We ran HSE on the point defect Sn(Ga) (site 1 of 5) in Ga5Al2As5Sb2 in P1, no. 1 (1 in every 10 substituted) (remark: doubtful: it includes the strain energy of another functional's geometry) and found that its substitution energy E_sub is 1.66 eV.

When the point defect Cl(Se) (site 2 of 4) in TaPt3Se8 in P-3m1, no. 164 (1 in every 24 substituted) is calculated with HSE06+D3(BJ) (remark: doubtful: it includes the strain energy of another functional's geometry), the substitution energy E_sub is 0.67 eV.

When the point defect Cs(Rb) (next to 3 Bi and 6 K) in Rb2K4SbBi in P-6m2, no. 187 (1 in every 6 substituted) is calculated with AM05, the substitution energy E_sub is -0.01 eV.

When the point defect S(Te) (next to 3 Pb and 3 Sn) in MgPb3Sn2Te6 in P-1, no. 2 (1 in every 18 substituted) is calculated with LDA (remark: doubtful: it includes the strain energy of another functional's geometry), the substitution energy E_sub is -0.34 eV.

We ran MACE-MPA-0 (machine-learned potential) on the point defect Zr(Sc) in ScPtNiSn in F-43m, no. 216 (1 in every 8 substituted) and found that its substitution energy E_sub is 0.40 eV.

When the point defect I(Te) (6-fold site) in hexagonal Sb2Te in P-3m1, no. 164 (1 in every 12 substituted) is calculated with r2SCAN+rVV10 (remark: doubtful: it includes the strain energy of another functional's geometry), the substitution energy E_sub is 0.17 eV.

When Hf substituting for Mo in WMoSi2 in P4mm (1 in 8) is calculated with r²SCAN, the substitution energy E_sub is 0.61 eV.

We ran GGA-PBEsol on S substituting for Te (next to 3 Cr and 1 Mn) in Cr3Mn3Te8 in R-3m (1 in 16) and found that its substitution energy E_sub is -0.71 eV.

When the point defect Ir(Fe) (6-fold site) in Fe3O4 in I41/amd, no. 141 (1 in every 12 substituted) is calculated with GGA-PBEsol, the substitution energy E_sub is 4.58 eV.

We ran HSE on the point defect Se(Sb) in Sr2SbBr in R-3m, no. 166 (1 in every 7 substituted) (remark: doubtful: it includes the strain energy of another functional's geometry) and found that its substitution energy E_sub is -1.07 eV.

When the point defect Mg(Al) in RuAl2 in I4/mmm, no. 139 (1 in every 18 substituted) is calculated with HSE (remark: doubtful: it includes the strain energy of another functional's geometry), the substitution energy E_sub is 1.25 eV.

When the point defect Cd(Zn) in BeZnSi2P4 in I-4, no. 82 (1 in every 5 substituted) is calculated with HSE (remark: doubtful: it includes the strain energy of another functional's geometry), the substitution energy E_sub is 0.82 eV.